DFT results

Calculations on a Ga atom (bonded to 4 O; 3.80 Å from the defect) at interstitial H (charge -1; as H on metal; nearest metals Ga at 1.6 Å, Ga at 2.5 Å, Zn at 2.7 Å, Ga at 2.8 Å and Zn at 3.0 Å) in amorphous Ga-Zn oxide (Ga:Zn = 1:1) with r2SCAN meta-GGA (remark: such values missed their lab check; a learned potential made the glass; usually not the lowest form at this charge; includes a lasting rearrangement of the glass) yield a ⁷¹Ga quadrupolar coupling constant C_Q of 14.9 MHz and an EFG asymmetry parameter η of 0.81. With HSE06 on r²SCAN geometries, we obtain for a Ga atom (bonded to 4 O; 2.55 Å from the defect) at interstitial H (charge -1; as H on metal; nearest metals Ga at 1.6 Å, Ga at 2.5 Å, Ga at 2.9 Å, Ga at 3.0 Å and Ga at 3.2 Å) in Ga-Zn-O in the amorphous phase (Ga:Zn at. ratio 2:1) (remark: such values missed their lab check; a learned potential made the glass; usually not the lowest form at this charge) a ⁷¹Ga quadrupolar coupling constant C_Q of -18.3 MHz. With LAK on r²SCAN geometries, we obtain for a Ga atom (bonded to 5 O; 3.66 Å from the defect) at interstitial H (charge +1; as a hydroxyl; nearest metals Ga at 2.4 Å, In at 2.6 Å, In at 2.7 Å, In at 3.0 Å and Ga at 3.1 Å) in In-Ga-O in the amorphous phase (In:Ga at. ratio 1:2) (remark: such values missed their lab check; a learned potential made the glass) a ⁷¹Ga quadrupolar coupling constant C_Q of 23.2 MHz. With HSE06 on r²SCAN geometries, we obtain for a Ga atom (bonded to 4 O; to 5 O without the defect; 1.95 Å from the defect) at an O vacancy (charge 0; the missing O was bonded to 4 Ga; nearest metals Ga at 1.5 Å, Ga at 2.0 Å, Ga at 2.3 Å, Ga at 2.4 Å and Ga at 3.3 Å) in In-Ga-O in the amorphous phase (In:Ga at. ratio 1:5) (remark: such values missed their lab check; a learned potential made the glass) a ⁷¹Ga quadrupolar coupling constant C_Q of 14.2 MHz. Calculations on a Ga atom (bonded to 4 O; 3.58 Å from the defect) at an O vacancy holding one H (charge -1; as H on metal; the missing O was bonded to 3 Ga; nearest metals Ga at 1.7 Å, Ga at 1.7 Å, Ga at 2.0 Å, Ga at 3.3 Å and Ga at 3.3 Å) in Ga2O3 with an amorphous structure with r2SCAN meta-GGA (remark: such values missed their lab check; a learned potential made the glass; metals trap two of the electrons; the sign means little, as η is near 1) yield a ⁷¹Ga quadrupolar coupling constant C_Q of 10.5 MHz and an EFG asymmetry parameter η of 0.97. With r2SCAN meta-GGA, we obtain for a Ga atom (neighbours O at 1.84, 1.89 and 1.90 Å; H at 1.62 Å; nearest metal Ga at 3.01 Å; 1.62 Å from the defect) at an O vacancy holding two H (charge +2; as one H on metal and a hydroxyl; the missing O was bonded to 1 In, 2 Ga and 1 Zn; nearest metals Ga at 1.8 Å, Ga at 2.3 Å, In at 2.4 Å, Zn at 2.8 Å and Ga at 3.4 Å) in amorphous 2:3:1 indium-gallium-zinc oxide (remark: such values missed their lab check; a learned potential made the glass; the sign means little, as η is near 1) a ⁷¹Ga quadrupolar coupling constant C_Q of 12.9 MHz and an EFG asymmetry parameter η of 0.90. Calculations on a Ga atom (bonded to 4 O at 1.83 to 1.87 Å) (the 3rd highest in coupling of 3 such) in amorphous 1:4:1 indium-gallium-zinc oxide (pristine, quenched model 6) with LAK on r²SCAN geometries (remark: such values missed their lab check; a learned potential made the glass) yield a ⁷¹Ga quadrupolar coupling constant C_Q of -18.5 MHz. Calculations on a Ga atom (bonded to 5 O at 1.89 to 1.98 Å) in In-Ga-O in the amorphous phase (In:Ga at. ratio 1:1) (pristine, quenched model 7) with LAK on r²SCAN geometries (remark: such values missed their lab check; a learned potential made the glass) yield a ⁷¹Ga quadrupolar coupling constant C_Q of 23.9 MHz. Calculations on a Ga atom (neighbours O at 1.81, 1.82, 1.82 and 2.01 Å; nearest metal In at 2.85 Å; 2.9 Å from the defect) at an O vacancy (charge +2; the missing O was bonded to 1 In, 2 Ga and 1 Zn; nearest metals Zn at 2.4 Å, Ga at 2.5 Å, In at 2.8 Å, Ga at 2.9 Å and Ga at 3.5 Å) in amorphous 3:2:1 indium-gallium-zinc oxide with HSE06 on r²SCAN geometries (remark: such values missed their lab check; a learned potential made the glass) yield a ⁷¹Ga quadrupolar coupling constant C_Q of 32.1 MHz and an EFG asymmetry parameter η of 0.25. Calculations on a Ga atom (bonded to 4 O; to 5 O without the defect; 1.99 Å from the defect) at an O vacancy (charge +2; the missing O was bonded to 1 In, 1 Ga and 2 Zn; nearest metals Ga at 2.0 Å, Zn at 2.1 Å, Zn at 2.5 Å, In at 2.7 Å and Ga at 3.5 Å) in amorphous 1:3:2 indium-gallium-zinc oxide with r2SCAN meta-GGA (remark: such values missed their lab check; a learned potential made the glass; includes a lasting rearrangement of the glass) yield a ⁷¹Ga quadrupolar coupling constant C_Q of -17.4 MHz and an EFG asymmetry parameter η of 0.42. Calculations on a Ga atom (bonded to 4 O; 3.07 Å from the defect) at an O vacancy holding one H (charge -1; as H on metal; the missing O was bonded to 1 In, 1 Ga and 1 Zn; nearest metals In at 1.6 Å, Zn at 1.9 Å, Ga at 2.1 Å, Ga at 3.1 Å and Ga at 3.3 Å) in amorphous 1:2:1 indium-gallium-zinc oxide with r2SCAN meta-GGA (remark: such values missed their lab check; a learned potential made the glass; it may ionize in a larger cell; metals trap two of the electrons, and in HSE06 such forms are almost never as stable as charge +1; includes a lasting rearrangement of the glass; the sign means little, as η is near 1) yield a ⁷¹Ga quadrupolar coupling constant C_Q of -19.9 MHz and an EFG asymmetry parameter η of 0.91. Calculations on a Ga atom (bonded to 5 O; 3.74 Å from the defect) at interstitial H (charge +1; as a hydroxyl; nearest metals Ga at 2.5 Å, Ga at 2.5 Å, Ga at 2.8 Å, Zn at 3.1 Å and Zn at 3.3 Å) in Ga-Zn-O in the amorphous phase (Ga:Zn at. ratio 5:1) with HSE06 on r²SCAN geometries (remark: such values missed their lab check; a learned potential made the glass) yield a ⁷¹Ga quadrupolar coupling constant C_Q of -22.2 MHz. Calculations on a Ga atom (neighbours O at 1.82, 1.86 and 1.88 Å; H at 1.61 Å; nearest metal Ga at 3.14 Å; 1.61 Å from the defect) at an O vacancy holding one H (charge +1; as H on metal; the missing O was bonded to 2 In and 1 Ga; nearest metals Ga at 1.9 Å, In at 2.3 Å, In at 2.6 Å, In at 3.2 Å and In at 3.4 Å) in In-Ga-O in the amorphous phase (In:Ga at. ratio 2:1) with HSE06 on r²SCAN geometries (remark: such values missed their lab check; a learned potential made the glass) yield a ⁷¹Ga quadrupolar coupling constant C_Q of -15.7 MHz and an EFG asymmetry parameter η of 0.78. Calculations on a Ga atom (bonded to 4 O at 1.84 to 1.88 Å) in Ga-Zn-O in the amorphous phase (Ga:Zn at. ratio 1:2) (pristine, quenched model 4) with r²SCAN with semicore states (remark: such values missed their lab check; a learned potential made the glass) yield a ⁷¹Ga quadrupolar coupling constant C_Q of -19.1 MHz. With r²SCAN with semicore states, we obtain for a Ga atom (bonded to 5 O at 1.86 to 2.00 Å) in amorphous In-Ga oxide (In:Ga = 3:1) (defect-free, quenched sample 7) (remark: such values missed their lab check; a learned potential made the glass) a ⁷¹Ga quadrupolar coupling constant C_Q of 21.4 MHz.